DFT results

transition-state theory on optB88-vdW//r2SCAN+rVV10 (no better than guessing on published processes) run on amorphous Si3N4 with 4.3 NH2 and 4.3 NH per nm² versus amorphous SiO2 with 4.1 OH per nm², initial uptake of HfCl4 after the inhibitor (dimethylamino)trimethylsilane (100 Pa; a layer with a one-molecule gap in each cell wherever it stays), precursor at 10 Pa (remark: r2SCAN+rVV10 missed its lab check on sticking probabilities; first steps on ideal surfaces, not a film's selectivity; one patch of a glass that a learned potential made; the slab has a lower form; this approach missed its lab check on selectivity; uptake on Si3N4 may be too high; uptake on SiO2 may be too high) finished: log10 of the uptake rate ratio of Si3N4 to SiO2 at 150 °C = 0.4, log10 of the uptake rate ratio of Si3N4 to SiO2 at 250 °C = 1.0